First-principles data

Ba6IrCu [R-3] by r2SCAN => elastic constant (C11) 21.4 GPa, elastic constant (C12) 6.5 GPa, elastic constant (C13) 6.5 GPa, elastic constant (C33) 27.6 GPa, elastic constant (C44) 5.7 GPa, elastic constant (C14) -1.7 GPa
Sc6NiCu5 [Cmmm] by r2SCAN => elastic constant (C11) 160 GPa, elastic constant (C12) 65.5 GPa, elastic constant (C13) 72.1 GPa, elastic constant (C22) 161 GPa, elastic constant (C23) 72.2 GPa, elastic constant (C33) 152 GPa
Ti3O3N2 [Cm] by r2SCAN => elastic constant (C11) 327 GPa, elastic constant (C12) 159 GPa, elastic constant (C13) 79.8 GPa, elastic constant (C22) 362 GPa, elastic constant (C23) 152 GPa, elastic constant (C33) 329 GPa
Ba3Mg2Zn4 [C2/m] by r2SCAN => elastic constant (C46) 4.5 GPa
Sc3Ag2Zn4 [C2/m] by r2SCAN => elastic constant (C46) -12.5 GPa
C24H24CoN6O4 [P-1] by r2SCAN+rVV10 => elastic constant (C24) -11.1 GPa, elastic constant (C25) -5.0 GPa, elastic constant (C26) 14.3 GPa, elastic constant (C34) -10.0 GPa, elastic constant (C35) 3.7 GPa, elastic constant (C36) -1.7 GPa
Sc2Se3 (scandium sesquiselenide) [C2/m] by r2SCAN => elastic constant (C44) 35.3 GPa, elastic constant (C55) 35.8 GPa, elastic constant (C66) 37.9 GPa, elastic constant (C15) -4.3 GPa, elastic constant (C25) 5.7 GPa, elastic constant (C35) 0.3 GPa
MnZn6Ga2 [C2/m] by r2SCAN => elastic constant (C46) -2.0 GPa
C16H20CuN4O6 [P-1] by r2SCAN+rVV10 => elastic constant (C45) -9.5 GPa, elastic constant (C46) -3.3 GPa, elastic constant (C56) 3.8 GPa
FeB2O4 [P-1] by r2SCAN+U => elastic constant (C24) 18.1 GPa, elastic constant (C25) -29.0 GPa, elastic constant (C26) -30.2 GPa, elastic constant (C34) -7.0 GPa, elastic constant (C35) -13.0 GPa, elastic constant (C36) -11.7 GPa
RuSbTe [Pmn2_1] by r2SCAN => elastic constant (C11) 152 GPa, elastic constant (C12) 95.5 GPa, elastic constant (C13) 53.8 GPa, elastic constant (C22) 198 GPa, elastic constant (C23) 69.1 GPa, elastic constant (C33) 268 GPa
HfMnRh4Zn2 [P4/mmm] by r2SCAN => elastic constant (C11) 314 GPa, elastic constant (C12) 101 GPa, elastic constant (C13) 159 GPa, elastic constant (C33) 261 GPa, elastic constant (C44) 106 GPa, elastic constant (C66) 54.7 GPa
La2ZnAl7 [P4mm] by r2SCAN => elastic constant (C11) 105 GPa, elastic constant (C12) 51.1 GPa, elastic constant (C13) 59.6 GPa, elastic constant (C33) 124 GPa, elastic constant (C44) 48.3 GPa, elastic constant (C66) 48.8 GPa
Sr4Pt3Ge [Pmm2] by r2SCAN => elastic constant (C44) 22.6 GPa, elastic constant (C55) 25.5 GPa, elastic constant (C66) 19.9 GPa
TaCoRuPt [Pmmm] by r2SCAN => elastic constant (C11) 328 GPa, elastic constant (C12) 210 GPa, elastic constant (C13) 175 GPa, elastic constant (C22) 415 GPa, elastic constant (C23) 202 GPa, elastic constant (C33) 405 GPa
PtSnS4 [P2/m] by r2SCAN+rVV10 => elastic constant (C46) -5.1 GPa
RbTaI6 [F-43m] by r2SCAN+rVV10 => elastic constant (C11) 14.9 GPa, elastic constant (C12) 10.0 GPa, elastic constant (C44) 7.7 GPa
Y2RhSi3 [P6_3/mmc] by r2SCAN => elastic constant (C11) 267 GPa, elastic constant (C12) 89.1 GPa, elastic constant (C13) 48.9 GPa, elastic constant (C33) 152 GPa, elastic constant (C44) 65.2 GPa
FeSbO2F2 [C2/c] by r2SCAN+U => elastic constant (C11) 224 GPa, elastic constant (C12) 47.5 GPa, elastic constant (C13) 34.1 GPa, elastic constant (C22) 104 GPa, elastic constant (C23) 37.1 GPa, elastic constant (C33) 119 GPa
BaCo(CO3)2 [P-1] by r2SCAN+U => elastic constant (C44) 20.1 GPa, elastic constant (C55) 19.7 GPa, elastic constant (C66) 51.0 GPa, elastic constant (C14) -15.2 GPa, elastic constant (C15) 8.0 GPa, elastic constant (C16) 2.2 GPa
ScPtGaAl [C2/m] by r2SCAN => elastic constant (C44) 95.3 GPa, elastic constant (C55) 72.1 GPa, elastic constant (C66) 51.1 GPa, elastic constant (C15) -2.1 GPa, elastic constant (C25) 6.4 GPa, elastic constant (C35) 1.8 GPa
CdS [P63mc] by r2SCAN+rVV10 => elastic constant (C11) 86.1 GPa, elastic constant (C12) 55.3 GPa, elastic constant (C13) 47.2 GPa, elastic constant (C33) 95.1 GPa, elastic constant (C44) 13.7 GPa
Y6HfS8 [Fm-3m] by r2SCAN => elastic constant (C11) 216 GPa, elastic constant (C12) 25.5 GPa, elastic constant (C44) 34.8 GPa
TiPdCuAu [I-4m2] by r2SCAN => elastic constant (C11) 223 GPa, elastic constant (C12) 154 GPa, elastic constant (C13) 139 GPa, elastic constant (C33) 231 GPa, elastic constant (C44) 83.0 GPa, elastic constant (C66) 23.2 GPa